First-principles data

cubic Pt3Zr (crystal structure from r2SCAN) was studied in HSE06 + Boltzmann transport with a constant mean free path (remark: not checked against measurements), where its orbital contribution to the transverse MR ratio (3-axis avg., B·λ = 100 T·nm) equals 0.94 %, its orbital contribution to the transverse MR ratio (3-axis avg., B·λ = 1000 T·nm) equals 54 %, its orbital Δρ/ρ (B ∥ I, three-axis average, Bℓ = 100 T nm) equals 0.038 % and its orbital Δρ/ρ (B ∥ I, three-axis average, Bℓ = 1000 T nm) equals 0.29 %.
the gas-phase dissociative ionization e⁻ + TiH3Cl → TiH2Cl⁺ (rearranged) + H + 2 e⁻ was studied in CCSD(T)//ωB97X-D3(BJ) (remark: not checked against measurements), where its thermodynamic energy threshold E_thr at 0 K equals 9.96 eV.
Within r²SCAN with HSE06 band edges, the Pd_Cu defect in cuprite cuprous oxide (using elemental reference phases for the atomic chemical potentials) (remark: not checked against measurements) is found to have a defect formation energy at mid-gap of 0.51 eV and a ground-state defect charge for E_F − E_V = E_g/2 of 0.00 e.
Within r2SCAN, interfacial H in the Rh(111)/Ta-TaN(0001) coincidence interface (Ta-terminated TaN, WC structure type) (one impurity atom per 1.00 nm², near-coincidence match of 16:13 surface cells, in-plane rotation 13.9°, misfit accommodated by straining TaN 1.5% and 1.5%) (remark: this method missed its lab check; an idealized interface, with no sites tried inside the TaN; the host has moments that may be an artifact; the conductor would break within itself first) is found to have a solute-induced change in the work of separation per solute atom in the Rice-Wang model, solute on the TaN side after fracture (negative = embrittling) of -1.27 eV and a change in interfacial work of separation ΔW_sep per area, solute on the TaN side after fracture of -0.20 J/m².
a 5-atom Cu cluster on bare InP(110) (unreacted with the surface) was studied in r²SCAN+rVV10 (remark: this method missed its lab check; may include a change of the surface itself; an atom lies within the surface; rests on an intact structure that is metastable against reacting with the surface), where its energy of the heaped or upright form less the flat-lying form equals -0.27 eV.
Within r²SCAN+rVV10, Si2Cl6/Si(100)-(2×1) with NH2 and H on opposite ends of each dimer and every NH2 on the same side of the row (molecular adsorbate, areal density 0.85 nm⁻²) is found to have a net charge of the adsorbed species by Bader partitioning of -0.07 e and a vacuum energy level shift on adsorption of 1.34 eV.
rutile TiO2 with 2 Ti replaced by La and 1 oxygen vacancy in a supercell of 8 formula units (most stable arrangement found, (001)-oriented film, 0% in-plane biaxial strain, P1 symmetry, axes of the ideal rutile cell, a ≤ b) was studied in r²SCAN+rVV10 (remark: not checked against measurements; the rutile cell is partly reconstructed), where its unit cell parameter a equals 5.003 Å, its cell length b equals 5.064 Å, its c equals 3.116 Å, its unit-cell volume per formula unit (V/Z) equals 38.43 Å3 and its greatest deviation of any interaxial angle from 90° equals 11.9 degrees.
the reaction OCH3(g) → CH3(g) + O(g) (parent molecule: methoxy radical) was studied in r²SCAN-D4//ωB97X-D3(BJ) (remark: not checked against measurements), where its bond dissociation energy (BDE) at 0 K equals 3.89 eV.
the gas-phase reaction Hf(nPr)4 → HfH(nPr)3 + propene was studied in ωB97M-V//PBE0-D3(BJ) (remark: not checked against measurements; the saddle lies below the separated products), where its one-step enthalpy of the transition state relative to the reactants at 298 K equals 107.7 kJ/mol, its single-step Gibbs free energy barrier at 298 K and 1 bar equals 115 kJ/mol, its single-step Gibbs free energy barrier at 500 K and 1 bar equals 118 kJ/mol and its single-step Gibbs free energy barrier at 700 K and 1 bar equals 120 kJ/mol.
Within ωB97X-D3(BJ), the transition state of the gas-phase silylation SiH2Cl2 + SiH2Cl2 → SiH2ClSiHCl2 + HCl (along the singlet reaction coordinate) is found to have a breaking Si–Cl bond length of 2.50 Å, an order of the breaking silicon-chlorine bond from Mayer analysis of 0.53, a breaking H–Si bond length of 1.78 Å, an order of the breaking hydrogen-silicon bond from Mayer analysis of 0.32, a forming Si–Si bond length of 2.59 Å and a Mayer bond order (MBO) of the Si–Si bond being formed of 0.50.
substitutional P on Ti sites at the (113) twin boundary of C54-TiSi2 (substituted atom: Ti, distance to boundary plane: 4.2 Å, area per solute: 0.72 nm², axis convention: a < b < c) was studied in r2SCAN (remark: not checked against measurements), where its segregation energy relative to a substitutional site in bulk TiSi2 (negative = favorable segregation) equals -0.86 eV.
the gas-phase reaction Zr(NMe2)4(py) → Zr(NMe2)4 + pyridine (py: pyridine) was studied in r²SCAN-D4//PBE0-D3(BJ) (remark: not checked against measurements), where its bond dissociation enthalpy, ΔH_298 equals 55.2 kJ/mol.